Calculated properties

[B3LYP-D4/C-PCM] the intermediate in the aqueous cleavage of the Ge-Si bond of GeH2(SiH3)-SiH3 (a cluster model of SiGe) by OH⁻, 1 further explicit water, etchant at 1 mol/L, direct path with no adduct; at this point: with the bond broken and a new group on the center: d(Ge–Si) for the bond to the leaving group = 4.077 Å, Ge-O bond length (entering group) = 1.835 Å, angle of the new bond relative to the bond to the leaving group = 53 °
[B3LYP-D4/C-PCM] the first transition state in the aqueous cleavage of the Ge-Si bond of GeH(SiH3)(OH)-SiH3 (a cluster model of SiGe) by water (helped by H3PO4), 3 further explicit waters, etchant at 1 mol/L, direct path with no adduct; at this point: Ge-O forms, Ge-Si breaks and H transfer: d(Ge–Si) for the bond to the leaving group = 3.498 Å, imaginary frequency magnitude = 62 cm^-1, forming Ge–O bond distance = 1.850 Å, angle between the forming bond and the leaving-group bond = 170 °